DFT results

bare α-Al2O3(0001), C atom (in CH3Cl2Si; bonded to 3 H and Si) of reacted SiMeCl3 (split into CH3Cl2Si (on Al and O) and Cl (on Al)), coverage 0.73 per nm² by HSE06 ΔSCF on r2SCAN+rVV10 geometries (remark: its lab check passed, but had no case like this; other products may be lower) → C 1s core-electron binding energy (CEBE) from the adsorbate-free substrate's vacuum level on a scale anchored to one measured line 289.03 eV
amorphous SiO2 with 4.1 Si-CH3 per nm², C atom (in C2H4O2; bonded to 2 O and C, and to C of the surface) of reacted acetic acid (turned into C3H7O2 (with CH3 from the slab, on Si)), coverage 0.69 per nm² by PBEsol ΔSCF on r2SCAN+rVV10 geometries (remark: its lab check passed, but had no case like this; one small patch, and a learned potential made the glass; other products may be lower) → C 1s core-electron binding energy (CEBE) from the adsorbate-free substrate's vacuum level on a scale anchored to one measured line 292.79 eV
Si(100)-(2×1) slab with one OH at the same end of every dimer in a row and one H at the opposite end, C atom (in C12H33HfN4; bonded to 3 H and C; C-C 1.53 Å; one of 3 alike) of reacted Hf(NEtMe)4 (turned into C12H33HfN4 (with H from the slab, on O)), coverage 0.42 per nm² by r2SCAN ΔSCF on r2SCAN+rVV10 geometries (remark: its lab check passed, but had no case like this; other products may be lower) → C 1s core-electron binding energy (CEBE) from the adsorbate-free substrate's vacuum level on a scale anchored to one measured line 289.62 eV
surface-hydroxylated m-HfO<sub>2</sub>(-111) (2.3 OH_t and 2.3 OH_br per nm²), C atom (bonded to 2 O and C) of intact adsorbed acetic acid, coverage 0.76 per nm² by HSE06 ΔSCF on r2SCAN+rVV10 geometries (remark: its lab check passed, but had no case like this; at best metastable, as a reacted form is lower; less sure, as electrons probably drifted into a level that the hole pulls down) → C 1s core-electron binding energy (CEBE) from the adsorbate-free substrate's vacuum level on a scale anchored to one measured line 294.66 eV